Computed values

## YZr₂Ni (P4mm, tetragonal)
LDA results
density of states within about 0.2 eV of the Fermi level: 1.080 states/eV per atom
mean Fermi velocity: 2.872 10⁵ m/s

## Sc₂ZnAl (P4/mmm, tetragonal), +3% biaxial strain in the (110) plane
PBEsol results
density of states within about 0.2 eV of the Fermi level: 0.674 states/eV per atom
mean Fermi velocity: 3.381 10⁵ m/s
energy relative to the unstrained cell: 18.44 meV/atom
mean in-plane stress, positive in tension: 5.010 GPa